TiCo6Ge6 (P6/mmm) by PBEsol+SOC -> density of states within about 0.4 eV of the Fermi energy 0.797 states/eV per atom
monoclinic NbInO4, +2% biaxial strain in the (001) plane by HSE06 -> largest O–ligand distance in the first coordination shell 2.170 Å, strain perpendicular to the (001) plane -1.779 %
Al3N2As (I-4m2), +0.75% biaxial strain in the (001) plane by r2SCAN+D4 (remark: doubtful: the gap is so narrow that the bands may be crossed or inverted) -> computed minimum direct energy gap 0.558 eV
Li2Rb2SeTe (P4mm) by PBEsol -> cell volume per atom 28.6 Å³ per atom
AlCd2 (Immm) by PET-MAD-S 1.6 (machine-learned potential) -> bulk modulus K 67 GPa
NiPt6Fe (P4/mmm), +2% biaxial strain in the (001) plane, other dimensions held by WC -> density of states within about 0.2 eV of the Fermi energy 1.175 states/eV per atom, highest spin moment of any atom 3.236 Bohr magnetons
ZrSrTeO6 (P312), at 9 GPa by HSE06+BSE -> EB of the lowest-lying direct exciton 0.638 eV, reflectance R at λ = 589 nm 11.13 %, real refractive index (589 nm) 2.002
In2Cu2Rh4BC (I4/mmm), +6.75% shear strain between [110] and [001] by r2SCAN -> mean distance to the closest neighbouring atom 2.159 Å, smallest first-neighbour distance of copper 1.971 Å, largest Cu–ligand distance in the first coordination shell 2.050 Å